Computed values

Formula & Symmetry & Theory & Result & measured \\
\hline
Mn$_4$RbO$_8$ & Cm, no. 8 & r2SCAN & calculated density 5.08 g cm⁻³; energy above the convex hull of competing phases 5 meV/atom; cohesive energy 4.88 eV/atom & - \\
TiZr$_5$Hf$_6$Ba$_{12}$O$_{36}$ & P4/mmm, no. 123 & r2SCAN & calculated density 7.23 g cm⁻³; energy above the convex hull of competing phases 3 meV/atom; cohesive energy 6.91 eV/atom & - \\
SnGe$_5$O$_{12}$ & P-31m, no. 162 & r2SCAN & calculated density 6.47 g cm⁻³; energy above the convex hull of competing phases 72 meV/atom; cohesive energy 4.91 eV/atom & - \\
Sn$_2$InFeO$_6$ & R3, no. 146 & r2SCAN & calculated density 6.70 g cm⁻³; energy above the convex hull of competing phases 192 meV/atom; cohesive energy 4.60 eV/atom; N(E$_F$) 0.21 per eV per atom & - \\
Cu$_7$S$_3$Cl$_4$ & P3m1, no. 156 & r2SCAN & calculated density 4.32 g cm⁻³; energy above the convex hull of competing phases 4 meV/atom; cohesive energy 3.44 eV/atom; N(E$_F$) 0.65 per eV per atom & - \\
MgTe$_9$ & C2, no. 5 & r2SCAN+rVV10 & calculated density 5.83 g cm⁻³; energy above the convex hull of competing phases 42 meV/atom; cohesive energy 2.61 eV/atom & - \\
Bi12Ir15Sb5S16 & R3 & r2SCAN+rVV10 & calculated density 11.43 g cm⁻³; energy above the convex hull of competing phases 66 meV/atom; cohesive energy 4.69 eV/atom & - \\
WAlO$_4$ & Cmmm, no. 65 & r2SCAN+U & calculated density 7.56 g cm⁻³; energy above the convex hull of competing phases 7 meV/atom & WAlO4 (C2/m): density = 7.69 g/cm³ (single crystal) \\
NaB$_5$N$_5$PF$_6$ & P1, no. 1 & r2SCAN+rVV10 & calculated density 2.32 g cm⁻³; cohesive energy 5.71 eV/atom & - \\
AlTi$_2$Mg$_3$B$_{12}$ & P6mm, no. 183 & r2SCAN & calculated density 3.34 g cm⁻³; energy above the convex hull of competing phases 3 meV/atom; cohesive energy 5.62 eV/atom; N(E$_F$) 0.13 per eV per atom & - \\
Nb$_8$NiPTe$_8$ & P2$_1$2$_1$2, no. 18 & r2SCAN+rVV10 & calculated density 6.60 g cm⁻³; energy above the convex hull of competing phases -17 meV/atom; cohesive energy 5.23 eV/atom; N(E$_F$) 0.51 per eV per atom & - \\
Mg6B2N & P-6m2 & PBEsol & calculated density 2.17 g cm⁻³; energy above the convex hull of competing phases 129 meV/atom; N(E$_F$) 0.30 per eV per atom & - \\